We ran r2SCAN+rVV10 on a top Mn atom (originally bonded to 5 Cl) carrying 1 TMEDA (TMEDA = tetramethylethylenediamine) on MnCl2(10-14) (1.58 nm² surface cell) and found that its Bader charge of the Mn atom is 1.43 e, its total Bader charge of the ligands is 0.12 e, its Mn atom outward displacement is 0.39 Å, its shortest bond length between the Mn atom and the surface is 2.45 Å and its remaining back-bond count of the Mn atom to the surface is 5.

We ran DFT (r2SCAN) on Mn on In's site in bixbyite In2O3 (space group Ia-3) (on the 24d site with 6 O neighbours at a mean 2.19 Å) and found that its Bader charge on Mn for defect charge state q = +2 is 2.04 e, its Bader charge on Mn for defect charge state q = +1 is 1.99 e and its Bader charge on Mn for defect charge state q = 0 is 1.81 e.

We ran DFT (r2SCAN) on Mn on the Ga site (Mn_Ga) in CuAu-ordered AlAs2Ga (space group #115) (alloy with ordered site occupancies) and found that its Bader charge on Mn for defect charge state q = 0 is 0.95 e and its Bader charge on Mn for defect charge state q = -1 is 0.95 e.

When substitutional Mn (Mn_Si) in silicon is calculated with DFT (r2SCAN) (remark: may be far off, from a poor partition), the Bader charge on Mn for defect charge state q = +1 is 0.40 e, the Bader charge on Mn for defect charge state q = 0 is 0.44 e and the Bader charge on Mn for defect charge state q = -1 is 0.47 e.

We ran DFT (r2SCAN) on Mn on the Al site (Mn_Al) in aluminum arsenide and found that its Bader charge on Mn for defect charge state q = 0 is 0.95 e and its Bader charge on Mn for defect charge state q = -1 is 0.95 e.

When Mn on the Al site (Mn_Al) in aluminum nitride is calculated with DFT (r2SCAN), the Bader charge on Mn for defect charge state q = +2 is 1.70 e, the Bader charge on Mn for defect charge state q = +1 is 1.63 e, the Bader charge on Mn for defect charge state q = 0 is 1.50 e and the Bader charge on Mn for defect charge state q = -1 is 1.28 e.

When interstitial Mn in C (space group Fd-3m) is calculated with DFT (r2SCAN), the Bader charge on Mn for defect charge state q = +1 is 0.98 e, the Bader charge on Mn for defect charge state q = 0 is 0.96 e, the Bader charge on Mn for defect charge state q = -1 is 0.92 e and the Bader charge on Mn for defect charge state q = -2 is 0.85 e.

When Mn on the Al site (Mn_Al) in aluminum antimonide is calculated with r2SCAN+rVV10, the Bader charge on Mn for defect charge state q = 0 is 0.76 e and the Bader charge on Mn for defect charge state q = -1 is 0.77 e.

We ran r2SCAN+rVV10 on Mn on the Cd site (Mn_Cd) in CdMg3Te4 (space group #215) (alloy with ordered site occupancies) and found that its Bader charge on Mn for defect charge state q = 0 is 1.00 e.

We ran r2SCAN+rVV10 on a Mn interstitial (Mn_i) in indium phosphide and found that its Bader charge on Mn for defect charge state q = +2 is 0.98 e and its Bader charge on Mn for defect charge state q = +1 is 0.77 e.

When a Mn interstitial (Mn_i) in β-silicon nitride (space group #176) is calculated with DFT (r2SCAN), the Bader charge on Mn for defect charge state q = +2 is 1.39 e, the Bader charge on Mn for defect charge state q = +1 is 0.88 e, the Bader charge on Mn for defect charge state q = 0 is 0.52 e, the Bader charge on Mn for defect charge state q = -2 is 0.19 e, the Bader charge on Mn for defect charge state q = -3 is 0.22 e and the Bader charge on Mn for defect charge state q = -4 is -0.27 e.

When Mn on the Zr site (Mn_Zr) in t-zirconia is calculated with DFT (r2SCAN), the Bader charge on Mn for defect charge state q = +3 is 2.13 e, the Bader charge on Mn for defect charge state q = +2 is 2.09 e, the Bader charge on Mn for defect charge state q = +1 is 2.04 e, the Bader charge on Mn for defect charge state q = 0 is 2.02 e, the Bader charge on Mn for defect charge state q = -1 is 1.83 e and the Bader charge on Mn for defect charge state q = -2 is 1.54 e.

We ran DFT (r2SCAN) on C-site Mn in 3C-SiC and found that its Bader charge on Mn for defect charge state q = +2 is 0.17 e, its Bader charge on Mn for defect charge state q = +1 is -0.50 e and its Bader charge on Mn for defect charge state q = 0 is -0.67 e.